Computed values

Hf2TaAlB8 (P6/mmm) was studied in DFT (r2SCAN), where its elastic constant C11 equals 603 GPa, its elastic constant C12 equals 74.1 GPa, its elastic constant C13 equals 109 GPa, its elastic constant C33 equals 432 GPa and its elastic constant C44 equals 121 GPa. Li2NiZrO4 (I-4m2) was studied in r2SCAN+U, where its average Bader charge of Li equals 0.90 e, its average Bader charge of Ni equals 1.26 e, its average Bader charge of Zr equals 2.63 e and its average Bader charge of O equals -1.42 e. Within DFT (r2SCAN), Sc4AuCSb (Cmcm) is found to have a plasma frequency of 1.54 eV, a Fermi velocity vF (rms) of 1.99 ×10⁵ m/s, an interconnect figure of merit ρλ of 46.0 ×10⁻¹⁶ Ω m², a minimum plasma frequency of 1.50 eV, a highest plasma frequency ωp in any direction of 1.62 eV and a ρλ product along the best axis of 44.1 ×10⁻¹⁶ Ω m². CaMg5Ga2 (Immm) was studied in DFT (r2SCAN), where its elastic constant C11 equals 66.5 GPa, its elastic constant C12 equals 23.8 GPa, its elastic constant C13 equals 33.7 GPa, its elastic constant C22 equals 101 GPa, its elastic constant C23 equals 13.4 GPa and its elastic constant C33 equals 76.5 GPa.